Simulation summary

A neutral V(In) center in tetragonal In2SnTe (space group I-42d) was studied in r²SCAN+rVV10, where its vacancy-induced change in total magnetic moment equals 0.00 Bohr magnetons.

Within HSE06+D3, cinnabar-type HgTe is found to have a magnetic moment of 0.00 Bohr magnetons per atom.

The (201) facet of monoclinic Ag2Au5 (space group C2/c) was studied in r²SCAN, where its surface energy per unit area equals 0.87 J m-2.

Within r²SCAN, trigonal Zr3VFe8 (space group P3m1) is found to have an average formation energy E_f for a vacancy set of 1.89 eV.

Within r²SCAN, the (001) facet of orthorhombic V5SiC2 (space group Immm) is found to have a work function φ of 4.58 eV.

Within r²SCAN, the (11-26) surface of Ni6ZnGa8 (space group R-3) (no spin) is found to have a surface energy per unit area of 1.62 J m-2.

Within r²SCAN, orthorhombic LaCu3Al2 (space group Cmmm) is found to have a modulus of elasticity in shear of 55 GPa and an elastic modulus (E) of 140 GPa.

tetragonal Pd5GaAl2 (space group I4/mmm) was studied in r²SCAN, where its bulk modulus B equals 166 GPa.

full-Heusler Sr2AuBi (start: r²SCAN) was studied in G0W0 from r²SCAN, where its minimum direct G0W0 band gap (r2SCAN starting point) equals 0.84 eV and its E_g,dir − E_g (G0W0 on r2SCAN) equals 0.00 eV.

monoclinic KV2Te3 (space group P2_1/m) was studied in r²SCAN+rVV10, where its magnetic moment equals 0.00 Bohr magnetons per atom.

A Ga(Si) center in chalcopyrite ZnSiAs2 (space group I-42d) was studied in a hydrogen-like model (on r²SCAN's band mass) (remark: a hydrogen-like estimate), where its acceptor level above the VBM equals 0.03 eV and its min(E_T − E_V, E_C − E_T) for the deepest defect level equals 0.03 eV.

Within r²SCAN, rhombohedral Y2Co7 (space group R-3m) is found to have an atomic volume of 14.4 Å³ per atom.